{"compound": "MgZn2O3", "space_group": "R3", "system": "at p = 5 GPa", "method": "rigid-ion Morse (force field)", "volume [A^3/atom]": 11.4}
{"compound": "Zr2NTe", "space_group": "Pmm2", "system": "+1.5% biaxial strain in the (100) plane", "method": "PBE", "volume [A^3/atom]": 18.9}